At the DFT (r2SCAN) level, the hexagonal Ru<sub>2</sub>CoCu (11-20) surface [P-6m2, No. 187] (film thickness 6.5 Å) shows a density of states within about 0.2 eV of the Fermi energy of 1.000 states/eV per atom, a spin polarization around the Fermi energy of 2.10 % and a max. atomic spin moment m<sub>s</sub> of 2.074 μ_B.
According to DFT (r2SCAN), a thin film exposing the (001) face of NbNi<sub>2</sub> (thickness ≈ 11 Å, indices referred to the ordered cell, V substituted for the outermost Nb) has a density of states within about 0.2 eV of the Fermi energy of 0.691 states/eV per atom.